Calculated properties

r2SCAN+rVV10 predicts that YInSe2 (space group R3m) has an rms thermal displacement of Y atoms parallel to c at 298 K of 0.140 angstrom, an rms displacement of Y perpendicular to c at 298 K of 0.088 angstrom, an rms thermal displacement of In atoms parallel to c at 298 K of 0.287 angstrom, an rms displacement of In perpendicular to c at 298 K of 0.181 angstrom, an rms thermal displacement of Se atoms parallel to c at 298 K of 0.113 angstrom and an rms displacement of Se perpendicular to c at 298 K of 0.104 angstrom.